DFT results

trigonal Al3PAs2 (#156)
functional: PBEsol
mean electron effective mass: 0.32 electron masses